compound	space group	system	functional	remark	result
BaSrPdAg intermetallic	F-43m	-	HISS	without LO-TO splitting	highest zone-center phonon frequency 109 cm⁻¹
hafnium vanadium nitride HfV3N4	I4/mmm	-	GFN1-xTB (tight binding)	-	elastic constant C11 297.8 GPa; elastic constant C12 161.5 GPa; elastic constant C13 147.8 GPa; elastic constant C33 333.7 GPa; elastic constant C44 -5.34 GPa
hafnium titanium niobium carbide HfTiNbC3	I4mm	-	r²SCAN	-	resistivity from phonons at 300 K (in the basal plane) 23.11 μΩ cm; resistivity from phonons at 300 K (along c) 17.67 μΩ cm; electron-phonon coupling constant λ 0.503; electrons' mean free path at 300 K 6.733 nm
ordered Ba0.5Sr0.5HfO3	R3	[0001]–[11-20] shear strain: +1.5%	GGA-PBEsol	-	static dielectric constant 13.9